First-principles data

HSEsol predicts that AgScOSe (P4/nmm) has a formation energy of -1.96 eV/atom.
r²SCAN predicts that BeIr2Ru2Si2 (Pnma, orthorhombic) has a formation energy of -0.58 eV/atom.
r²SCAN gives ordered TiSe0.5S1.5 (P-3m1, trigonal) a formation energy of -1.45 eV/atom.
r²SCAN predicts that Ruddlesden–Popper In2La2BaO7 has a formation energy of -2.82 eV/atom.
r²SCAN predicts that La2Pd11Ga3Th4O10 (P4mm) has a formation energy of -2.28 eV/atom.
r²SCAN predicts that SnAuHf (F-43m, cubic) has a formation energy of -0.27 eV/atom.
r²SCAN predicts that MoRhSi (Pnma) has a formation energy of -0.58 eV/atom.
r²SCAN+rVV10 gives MoB2Te4 (P-6m2) a formation energy of -0.04 eV/atom.
r²SCAN predicts that CuAu-ordered GaCuSe2 has a formation energy of -0.56 eV/atom. In the lab, GaCuSe2 (I-42d) shows a formation enthalpy of -316.6 kJ/mol.
r²SCAN gives MoRe3B4 (P-6m2) a formation energy of -0.26 eV/atom.
HSE06 gives RhRu3Nb4Li3Ge4 (P-43m, cubic) a formation energy of -0.64 eV/atom.
r²SCAN gives Bi3LaCa4O (P4/mmm, tetragonal) a formation energy of -1.63 eV/atom.
r²SCAN+U predicts that Tm2CuS2O14Te2 (P-1, triclinic) has a formation energy of -2.10 eV/atom.
r²SCAN gives Ca2Th3P4 (R-3m) a formation energy of -1.51 eV/atom.
r²SCAN predicts that Al8Sc3Ge (Pmmm, orthorhombic) has a formation energy of -0.45 eV/atom.
r²SCAN predicts that MgB12 (Fm-3m, cubic) has a formation energy of -0.01 eV/atom. When MgB12 (phase not stated) is measured, the formation enthalpy is -221.8 kJ/mol (298 K).
PBE0 predicts that Ti3Mg2O8 (P-1, triclinic) (no spin) has a formation energy of -3.10 eV/atom.
r²SCAN+rVV10 predicts that MgZr2SnSe6 (R3) has a formation energy of -1.25 eV/atom.
r²SCAN gives ReTi4N2 (I4/mmm, tetragonal) a formation energy of -1.34 eV/atom.
r²SCAN predicts that ZnBe31O32 (P3m1) has a formation energy of -2.92 eV/atom.
r²SCAN predicts that Al3GaZn3 (R-3, rhombohedral) has a formation energy of 0.05 eV/atom.
r²SCAN+rVV10 predicts that SnZnCd4Cs2Se8 (C2/c, monoclinic) has a formation energy of -0.89 eV/atom.
r²SCAN predicts that GaLaGeO5 (Pbam, orthorhombic) has a formation energy of -2.57 eV/atom.
r²SCAN gives Sn24In5Sb5 (F-43m, cubic) a formation energy of 0.02 eV/atom.